First-principles data

zinc blende cadmium sulfide in F-43m by DFT (PBEsol) => a-axis length 5.833 Å, density 4.836 g/cm3, mean nearest-neighbour (NN) spacing 2.526 Å, minimum nearest-neighbour distance 2.526 Å [experiment: a = 5.82 Å (zincblende, synthetic), density = 4.82 g/cm³ (cubic)]
Zr3Ti4N7 in Immm by DFT (PBE) => a-axis length 3.114 Å, unit cell dimension b 4.430 Å, unit-cell edge length c 21.85 Å
W2Si3C5 in R3m, B-for-Si substitution (B_Si) (site 2 of 3), substitution level 1/12 by DFT (PBEsol) => a-axis length 3.078 Å, unit-cell edge length c 40.37 Å, average of the 4 shortest interatomic distances from the doping site 1.737 Å, relative change in volume per atom -1.662 %
zinc silicon arsenide in R3m, Sb-for-Zn substitution (Sb_Zn), substitution level 1/7 by DFT (PBE) => a-axis length 4.025 Å, unit-cell edge length c 20.04 Å, average of the 4 shortest interatomic distances from the doping site 2.710 Å, relative change in volume per atom 3.919 %
yttrium orthoaluminate in Imma by DFT (PBE) => a-axis length 5.249 Å, unit cell dimension b 7.501 Å, unit-cell edge length c 5.278 Å, density 5.239 g/cm3, mean nearest-neighbour (NN) spacing 1.974 Å, mean bond length at the Y site for 5-fold coordination 2.322 Å [experiment: YAlO3 (perovskite, Pnma): density = 5.37 g/cm³ (single crystal)]
W2AuAl5 in P4/mmm by DFT (PBE) => a-axis length 3.895 Å, unit-cell edge length c 8.292 Å
ordered Ge0.5Si0.5O2 in I-4, Ga-for-Si substitution (Ga_Si), +2.25% (001) epitaxial strain, dopant fraction 1/4 by DFT (PBE) => a-axis length 5.161 Å, unit-cell edge length c 7.618 Å, average of the 4 shortest interatomic distances from the doping site 1.842 Å, relative change in volume per atom 3.014 %
ordered W0.75Mo0.25Si2 in Cmmm by r2SCAN meta-GGA => a-axis length 4.541 Å, unit cell dimension b 7.807 Å, unit-cell edge length c 9.084 Å
Ga3AsSb2 in P3m1, Cd-for-Ga substitution (Cd_Ga) (next to 1 As and 3 Sb), substitution level 1/12 by DFT (PBE) => a-axis length 4.287 Å, unit-cell edge length c 10.65 Å, average of the 4 shortest interatomic distances from the doping site 2.730 Å, relative change in volume per atom 1.147 %
HfWO4 in P21/c by DFT-LDA => a-axis length 5.649 Å, unit cell dimension b 4.802 Å, unit-cell edge length c 5.678 Å, density 10.27 g/cm3, mean nearest-neighbour (NN) spacing 1.985 Å, β angle of the conventional unit cell 116.4 °
CrNi3 in I4/mmm by DFT (PBEsol) (remark: not the ground state) => a-axis length 3.456 Å, unit-cell edge length c 7.050 Å, density 8.995 g/cm3, mean nearest-neighbour (NN) spacing 2.444 Å, minimum nearest-neighbour distance 2.444 Å
GeSSe in P3m1 by PBE+D3(BJ) => a-axis length 3.509 Å, unit-cell edge length c 5.821 Å, density 4.913 g/cm3, mean nearest-neighbour (NN) spacing 2.479 Å, mean layer spacing 5.821 Å [experiment: GeSSe (α): density = 4 g/cm³]